Simulation summary

- Co at the symmetric tilt GB in hcp Ru with boundary plane (10-13) and tilt axis [1-210], Ru-site substitution, solute areal density 2.25 nm⁻²: r²SCAN (remark: the functionals differ on the solute's moment) m_Co, magnetic moment of the Co solute 1.64 μ_B
- amorphous InZnO_x (In/Zn = 1/1), O atom (neighbours Zn at 2.05 Å (which has 5 O), In at 2.11 Å (4 O), In at 2.28 Å (6 O), In at 2.32 Å (4 O); 2.62 Å from the defect) at an O vacancy holding two H (charge 0; as two H on metals; the missing O was bonded to 4 In; nearest metals In at 2.1 Å, In at 2.2 Å, In at 2.2 Å, In at 2.3 Å and Zn at 3.5 Å): HSE06 ΔSCF on r2SCAN geometries (remark: not checked against measurements; a learned potential made the glass) O 1s chemical shift in binding energy, referenced to the average of all O sites in the defect-free film 0.04 eV
- Si(110) at 1 ML H coverage (one H on every top-layer Si), butanethiol adsorbed, 1.25 nm² supercell: ωB97M-V//r2SCAN+rVV10 (remark: not checked against measurements) energy of molecular adsorption, with negative values meaning bound -0.47 eV
- O vacancy in the vicinity of the a-InGaZnO4/a-SiO2 interface, 6.4 Å into the amorphous InGaZnO4 from interface 1, total charge +1, reaction: H in the O vacancy → the vacancy + H on a nearby anion: r2SCAN + transition-state theory with a kT/h prefactor (remark: one path at one site in one model; not checked against measurements) log10 of the zero-point-energy-corrected forward reaction frequency in Hz (s⁻¹) at 125 °C -0.2, log10 of the zero-point-energy-corrected forward reaction frequency in Hz (s⁻¹) at 400 °C 5.4, log10 k_−1 (k_−1 in s⁻¹, reverse step, ZPE-corrected) at 125 °C 3.6, log10 k_−1 (k_−1 in s⁻¹, reverse step, ZPE-corrected) at 400 °C 7.6
- N on O's site in amorphous InGaZnO4, charge 0, with N bonded to Zn at 1.99 Å, In at 2.10 Å, In at 2.19 Å, In at 2.26 Å: r²SCAN (remark: a learned potential made the glass) net atomic charge of that N from Bader analysis -1.19 e
- unsupported monoclinic θ-Al2O3(100) film (C2/m, 6 cation layers), indexed with a = 11.8 Å, b = 2.9 Å, c = 5.6 Å, clean slab biaxially strained by -2%: HSE06 on r2SCAN+rVV10 geometries (remark: this method missed its lab check; the k-mesh can miss a band edge) ionization energy (IE) from the bulk VBM to the mean vacuum level of the two faces 7.93 eV
- (0001) facet of a graphite crystal, one impact of a neutral 14 eV Ar atom, incidence angle 60° from the surface normal, impact parameters 1.62 and 0.99 Å to two top-layer C atoms, slab at 0 K: r2SCAN molecular dynamics (remark: not checked against measurements; one trajectory, not a mean) substrate broken-bond count (final state) 0.00
- the reaction Co(CH2CHCH2)* + O* → Co(CH2CHCH)* + OH* on Co(0001): harmonic transition-state theory on r2SCAN+rVV10//rev-vdW-DF2 (remark: the same calculation in rev-vdW-DF2 missed its lab check on barriers) log10 of the site-normalized forward rate constant in s⁻¹ at unit coverages, 200 °C 3.6, log10 of the site-normalized forward rate constant in s⁻¹ at unit coverages, 300 °C 5.2, log10 of the site-normalized forward rate constant in s⁻¹ at unit coverages, 400 °C 6.4, log10 of the reverse rate coefficient in s⁻¹ per surface site at 300 °C, for unit coverages of the reacting species 4.0
- (Sr, H) co-doped anatase TiO2 (1 Sr_Ti + 2 H_i in 8 f.u.), most stable arrangement identified, P2 cell fully relaxed at 0 GPa, ideal anatase axis convention with a ≤ b: LDA (remark: not checked against measurements; includes local shifts around the defects) site-averaged Ti polar displacement δa 0.025 angstrom, mean Ti polar displacement along the b axis 0.025 angstrom, average polar displacement of Ti along c 0.000 angstrom, ionic polarization calculated from formal charges 2.1 μC/cm2
- otherwise H-covered 4H-SiC(0001), reaction SiH3* → SiH2* + H* (decomposition of an adsorbed fragment; the group's H moves to a surface Si atom that is two bonds from its site) at two neighbouring top atoms (Si-SiH3 and bare Si), 0.98 nm² cell: HSE06-D3(BJ)//r2SCAN+rVV10 with a ωB97M-V cluster correction (remark: r2SCAN+rVV10 missed its lab check on barriers) forward reaction barrier, Ea,fwd 0.50 eV, reverse activation barrier Ea(rev) 0.74 eV
- double-layer HfSe2 with a 180° interlayer rotation and atomic planes stacked AbC CbA from bottom to top, +4% in-plane biaxial strain, sites labeled bottom to top, uppercase for anions and lowercase for cations: HSE06-D3(BJ) on r2SCAN+rVV10 geometries (remark: not checked against measurements; sensitive to the layer spacing, which this method didn't relax) total energy relative to the AbC AcB stacking 117.71 meV per unit cell
- regular Si-O bond near the interface of monoclinic HfO2(001) on amorphous SiO2, 0.6 Å into the amorphous SiO2 from interface 1, total charge 0, reaction: Si-O + H2 → Si-H + H-O: r2SCAN+rVV10 + transition-state theory with a kT/h prefactor (remark: one path at one site in one model; the bonds that change differ from those named; may include a change elsewhere in the stack; more than one step, with one saddle converged; not checked against measurements) log10 of the zero-point-energy-corrected forward reaction frequency in Hz (s⁻¹) at 125 °C -18.9, log10 of the zero-point-energy-corrected forward reaction frequency in Hz (s⁻¹) at 400 °C -5.7, log10 k_−1 (k_−1 in s⁻¹, reverse step, ZPE-corrected) at 125 °C -3.0, log10 k_−1 (k_−1 in s⁻¹, reverse step, ZPE-corrected) at 400 °C 3.7
- Ta(NMe2)5 adsorbed on bare α-quartz SiO2(0001), closed by siloxane bridges, undissociated, 0.70 molecules/nm²: ωB97M-V//r2SCAN+rVV10 (remark: not checked against measurements) adsorption energy E_ads (negative = exothermic) -0.75 eV
- gaseous tris(dimethylamino)arsine (As(NMe2)3), As atom (bonded to 3 N), molecule in vacuo: RPBE ΔSCF on r2SCAN+rVV10 geometries (remark: its lab check passed, but lacked some of these elements; its calibration, in a metal, may not carry over) arsenic 3d5/2 ionisation energy referred to the vacuum level and calibrated against one measured line 48.00 eV
- gaseous BN, name: boron mononitride: binary-encounter-Bethe (BEB) theory on Hartree-Fock orbitals with an ωB97M-V threshold (remark: not checked against measurements) total electron impact ionisation cross-section at 100 eV 3.38 Å², total electron impact ionisation cross-section at 200 eV 2.70 Å², total electron impact ionisation cross-section at 500 eV 1.60 Å², total electron impact ionisation cross-section at 1000 eV 0.976 Å²
- net process consuming one MoF5(g) and 5/6 B2H6(g) and releasing 5/3 BF3(g) and 5/2 H2(g) per atom of solid Mo deposited: ωB97M-V with measured sublimation enthalpies (remark: this method missed its lab check) change in enthalpy on reaction, ΔH, at 298 K -6.27 eV